Simulation summary

formula, case, theory, remark, result
an N vacancy near the interface of SiO2 on the polar faces of GaN, "5.9 Å into the GaN from interface 2, the N face, (000-1), of GaN against SiO2, at a site bonded to 4 Ga", HSE06, one site in one model; a metastable level; not converged with the cell's size; an unsure charge correction; this method missed its lab check, Fermi level position above the GaN VBM where the stable charge state changes between +3 and +2 0.72 eV; (+3/+2) charge transition level below the CBM of GaN 2.49 eV; +3/+2 trap level above the valence band edge of amorphous SiO2 1.80 eV; CTL (+3/+2) depth below the a-SiO2 CBM 5.67 eV
interstitial H near the interface of Al2O3 on GaN(0001), "2.5 Å into the GaN from interface 1, the Ga face, (0001), of GaN against Al2O3, bonded to 1 N at charge +1, bonded to 2 Ga at charge -1", HISS, one site in one model; one charge is only metastable; its depth differs with its charge; the same calculation in HSE06 missed its lab check, Fermi level position above the GaN VBM where the stable charge state changes between +1 and 0 4.93 eV